Calculated properties

Compound & Space group & System & Functional & Specific surface energy [J/m2] \\
\hline
Au1 Pt2 Te3 & P-3m1, No. 164 & (0001)-oriented surface, d_slab = 10.2 Å & DFT-PBEsol & 0.34 \\
tetragonal AgCu$_{5}$ intermetallic & P4/mmm & (110) surface plane, 5.6 Å thick & DFT-r2SCAN & 1.50 \\